{"formula": "BaGa2Te4", "sg": "I422, no. 97", "xc": "r2SCAN+rVV10", "hydrostatic pressure coefficient of the energy gap [meV/GPa]": -121, "calculated band gap volume deformation potential [eV]": 3.19, "calculated derivative of the smallest direct gap with respect to ln V [eV]": 1.11, "bulk modulus (K) [GPa]": 26.4}
{"formula": "Mg30NiFeO32", "sg": "P4/mmm, no. 123", "xc": "r2SCAN+U", "average atomic basin volume of magnesium from Bader analysis [Å^3]": 4.5, "average atomic basin volume of nickel from Bader analysis [Å^3]": 8.7, "average atomic basin volume of iron from Bader analysis [Å^3]": 9.0, "average atomic basin volume of oxygen from Bader analysis [Å^3]": 13.9}
{"formula": "RbCrSe2", "sg": "R3m, no. 160", "xc": "r2SCAN shifted to the HSE06 gap", "refractive index at 589 nm (E ⊥ c)": 3.45, "nc(589 nm)": 2.82}
{"formula": "Rb2TcIBr5", "sg": "I4mm", "xc": "r2SCAN+rVV10", "mean Tc spin magnetic moment including the spin polarization it induces [μ_B]": 3}
{"formula": "dipotassium molybdate", "sg": "C2/m, no. 12", "xc": "r²SCAN", "hull distance [meV atom⁻¹]": 0.0, "atomization energy per atom [eV/atom]": 4.95, "mass per unit volume [g/cc]": 3.12, "measured": "density 3.105 g/cm³ (monoclinic, X-ray powder diffraction)"}
{"formula": "LaCoAl4Si2", "sg": "P4/mmm, no. 123", "xc": "r²SCAN", "elastic constant C11 [GPa]": 202, "elastic constant C12 [GPa]": 57.7, "elastic constant C13 [GPa]": 56.7, "elastic constant C33 [GPa]": 196, "elastic constant C44 [GPa]": 74.5, "elastic constant C66 [GPa]": 59.1}
{"formula": "YPtSi", "sg": "P-6m2, no. 187", "xc": "r²SCAN", "T_vis of a 10 nm film [%]": 48, "spectral width of the hyperbolic regime [eV]": 0.00, "absorptive part ε2 of the interband dielectric function averaged from 800 to 2500 nm": 21}
{"formula": "Ba2Mg12Si7", "sg": "P-6, no. 174", "xc": "r²SCAN", "hydrostatic pressure coefficient of the energy gap [meV/GPa]": -5.9, "calculated band gap volume deformation potential [eV]": 0.32, "calculated derivative of the smallest direct gap with respect to ln V [eV]": 0.62, "bulk modulus (K) [GPa]": 54.2}